Q: What does PET-OMAD-S (machine-learned potential) give for InGaPSb (P4mm)?
A: The atomic volume is 23.7 Å^3/atom.